ZrNH (space group F-43m) by PBEsol+SOC -> calculated band gap 1.63 eV
GaBNAs (space group P-6m2), -0.5% equibiaxial strain in (0001) by HSE06+D3(BJ) -> calculated band gap 0.41 eV
GaInS2 (space group R3m), -2% equibiaxial strain in (0001) by HSE06+D3(BJ) -> calculated band gap 2.44 eV
PtTiSi (space group F-43m) by DFT (PBEsol) -> calculated band gap 0.90 eV
InAl2P2Sb (space group I-4m2) by GW (G0W0@PBE) -> calculated band gap 1.60 eV
BaSbAsO6 (space group P312), at 16 GPa by DD-r2SCANH -> calculated band gap 7.23 eV
Zn2Hg2Se3Te (space group P3m1) by HSE06 hybrid DFT -> calculated band gap 0.59 eV
CaCd2O3 (space group P-3m1) by DFT (PBEsol) -> calculated band gap 0.89 eV
BaHN (space group Pnma) by vdW-DF-cx -> calculated band gap 1.58 eV
NaLiCdO2 (space group P3m1), -3% biaxial strain in the (11-20) plane by HSE06 hybrid DFT -> calculated band gap 2.52 eV
CdRhIrTi (space group F-43m) by DFT (PBEsol) -> calculated band gap 0.00 eV
Al2Ga5P3Sb4 (space group R3m), at 4.5 GPa by GAM -> calculated band gap 0.00 eV
Ti2VMoN2 (space group Imm2), -3% uniaxial strain along [001], other dimensions held by HISS+SOC -> calculated band gap 0.00 eV
chalcopyrite CdSiP2 by HSE06 hybrid DFT -> calculated band gap 2.03 eV; vs measured: band gap = 2.21 eV (chalcopyrite)
Zn4SSeTe2 (space group R3m) by HLE16 -> calculated band gap 1.69 eV
InMgAgSe3 (space group Cm) by DFT-LDA -> calculated band gap 0.00 eV
InAlSb2 (space group P3m1), -2.25% biaxial strain in the (0001) plane, other dimensions held by N12 -> calculated band gap 0.53 eV
B4PAsSb2 (space group R3m), +1% axial strain in the [11-20] direction by DSH -> calculated band gap 0.98 eV
Cs2P2SO5 (space group Imm2), -1% equibiaxial strain in (001) by r2SCAN meta-GGA -> calculated band gap 4.75 eV
CdCa2O3 (space group Immm) by HSE03 -> calculated band gap 1.91 eV
CuPt5 (space group Cmmm) by HISS+SOC -> calculated band gap 0.00 eV
GaPtMo6 (space group Pm-3) by HISS+SOC -> calculated band gap 0.00 eV
SnZn4SiO8 (space group F-43m) by DD-r2SCANH -> calculated band gap 4.34 eV
MgSe (space group P4_2/mnm), under +1.12% shear between [001] and [110] by PBEsol+D3(BJ) -> calculated band gap 2.51 eV; vs measured: unstrained MgSe (zinc blende, F-43m): band gap = 4.05 eV (300 K)